First-principles data

r2SCAN gives CaAu$_{2}$ (I4/mmm, No. 139) a ΔE$_{f}$ of -0.71 eV/atom.
r2SCAN gives Ta$_{4}$Ni$_{3}$CuSi$_{4}$ (Pm, No. 6) a ΔE$_{f}$ of -0.64 eV/atom.
r2SCAN+rVV10 gives CsLiI2 (Cmc21) a ΔE$_{f}$ of -1.58 eV/atom.
HSE06 predicts that Ca$_{2}$HgP$_{2}$ (Pmmn, No. 59) has a ΔE$_{f}$ of -0.89 eV/atom.
r2SCAN gives zincblende cadmium selenide (F$\bar{4}$3m, No. 216) a ΔE$_{f}$ of -0.77 eV/atom. Experiment gives CdSe (P63mc) a formation enthalpy of -144.8 kJ/mol.
r2SCAN predicts that chalcopyrite AgAlSe2 (I-42d) has a ΔE$_{f}$ of -0.74 eV/atom.
r2SCAN+rVV10 gives Li₂HgSBr₂ (No. 36) a ΔE$_{f}$ of -1.21 eV/atom.
r2SCAN+rVV10 gives potassium hexabromotitanate (Fm$\bar{3}$m, No. 225) a ΔE$_{f}$ of -1.66 eV/atom. When K2TiBr6 (phase not stated) is measured, the formation enthalpy is -1493 kJ/mol, or -1.719 eV/atom.
r2SCAN gives Na$_{2}$MgGeO$_{4}$ (Pmn2$_{1}$, No. 31) a ΔE$_{f}$ of -2.17 eV/atom.
r2SCAN+rVV10 predicts that Mg$_{2}$PBr (I$\bar{4}$2d, No. 122) has a ΔE$_{f}$ of -0.97 eV/atom.
r2SCAN predicts that LaRuSi3 (I4mm) has a ΔE$_{f}$ of -0.73 eV/atom.
r2SCAN predicts that NaAlSeS (Pna21) has a ΔE$_{f}$ of -1.32 eV/atom.
r2SCAN gives BaAu$_{2}$O$_{2}$ (I4$_{1}$/amd, No. 141) a ΔE$_{f}$ of -1.27 eV/atom.
r2SCAN gives sodium perrhenate (I$\bar{4}$2m, No. 121) a ΔE$_{f}$ of -1.91 eV/atom. Measurements on NaReO4 (I41/a) find a formation enthalpy of -249.4 kcal/mol (298 K).
r2SCAN+rVV10 gives Li$_{2}$IrTlH$_{6}$ (R$\bar{3}$, No. 148) a ΔE$_{f}$ of -0.31 eV/atom.
r2SCAN+rVV10 predicts that TiNiCu (I4mm) has a ΔE$_{f}$ of -0.31 eV/atom.